Calculated properties

With DFT-HSE06, we obtain for vanadium on the B site in BN (boron nitride) (F-43m, cubic) (charge 0, spin 1, about Td symmetry, nucleus: B with 4 N at 1.52 to 1.58 Å, 2.61 Å from the atom with the most spin, mean of 12 alike) a ¹¹B quadrupolar coupling constant CQ of 0.34 MHz, an asymmetry parameter of the electric-field-gradient (EFG) tensor of 0.42, a Voronoi atomic spin population ρ of 0.010 electrons, an integrated s spin density inside the atomic PAW sphere of 0.003 electrons and a p-orbital spin population in the atom's PAW sphere of 0.006 electrons.